First-principles data

1. aqueous cleavage of the Si-O bond of Si(C2H5)(OH)2-OSiH3 (a cluster model of a low-k film or a silane's monolayer) by water (helped by H3PO4), 3 further explicit waters, etchant at 1 mol/L, associative path: PBE0-D3(BJ)/SMD//B3LYP-D4 (remark: this method missed its lab check) ΔG of the product complex vs. separated reactants (25 °C) 28.9 kJ/mol